Simulation summary

Within r²SCAN, Pt at the Mg position (Pt_{Mg}) in MgO (overall spin moment 1 μB when the defect charge is +1, 2 μB when it is 0) (remark: such values missed their lab check) is found to have a FWHM at 0 K of the luminescence from electron capture by a centre of charge +1 of 0.82 eV.

Within HSE06, Cd on Ge's site in rutile GeO2 (P42/mnm) (net spin 1 μB at charge -1 and 0 μB at charge -2) (remark: such values missed their lab check) is found to have a FWHM at 0 K of the luminescence from electron capture by a centre of charge -1 of 0.58 eV and a FWHM at 0 K of the luminescence from hole capture by a centre of charge -2 of 0.54 eV.

Within HSE06, a C–La defect pair (C_{O}–La_{Hf}) in monoclinic HfO2 (No. 14) (on O bonded to 4 Hf at 2.20 Å on average, magnetization 1 μB per cell at charge 0 and 0 μB per cell at charge -1) (remark: the host also self-traps holes; such values missed their lab check) is found to have a FWHM at 0 K of the luminescence from hole capture by a centre of charge -1 of 0.52 eV.

Mg on Si's site next to Mg on Si's site in 4H-SiC (P63mc) (on the hexagonal site of Si and the quasi-cubic site of Si, net spin 2 μB at charge 0 and 3 μB at charge -1, in a metastable form at charge -1) was studied in HSE06 (remark: the spin is unsure; may be a broken-symmetry spin state; such values missed their lab check), where its FWHM at 0 K of the luminescence from electron capture by a centre of charge 0 equals 0.35 eV and its FWHM at 0 K of the luminescence from hole capture by a centre of charge -1 equals 0.34 eV.